Simulation summary

compound; symmetry; system; theory; remark; surface energy [J/m2]
KZnAs; P63/mmc; (0001) surface; r2SCAN+rVV10; -; 0.57
La₇Ti₈O₂₄ (lanthanum titanium oxide); R32; (112̄0)-oriented surface; r²SCAN; -; 1.30
Ga₃AlN₄ (gallium aluminum nitride); Pmn2₁; (230)-oriented surface; r²SCAN; -; 2.06
Bi₈SiF₆; I4mm; (114)-oriented surface; r²SCAN; perhaps lowered by a distortion; 0.02
SrIr₂As₂ (strontium iridium arsenide); P4/nmm; (112)-oriented surface; r²SCAN; -; 0.79
BaAg3AlSi; P-6m2; (21-31) surface; GGA-PBEsol; -; 0.75
cubic SrTiO₃; Pm3̄m; (211)-oriented surface; r²SCAN; -; 1.24
HfMnNi4Ga2; R-3m; (01-15) surface; r²SCAN; -; 1.87
Sc₂Si₃ (scandium silicide); Fdd2; (131)-oriented surface; r²SCAN; -; 1.22
WSbI; P6₃mc; (101̄3)-oriented surface; r2SCAN+rVV10; may be polar; 0.24
Li₃In₂GaTe₆ (lithium indium gallium telluride); I4̄2d; (103)-oriented surface; r²SCAN; -; 0.36
LiSnSb (lithium tin antimonide); P4/nmm; (110)-oriented surface; r²SCAN; -; 0.34
CdS (cadmium sulfide); R3m; (101̄1)-oriented surface; r²SCAN; -; 0.60
HfZrPt₂Ge₂ (hafnium zirconium platinum germanide); P4̄m2; (110)-oriented surface; r²SCAN; -; 2.05
BaLaTi₂O₅N; P1; (11̄0)-oriented surface; r²SCAN; -; 1.10
Sr2HgAs2; Cmc21; (011) surface; r2SCAN+rVV10; -; 0.80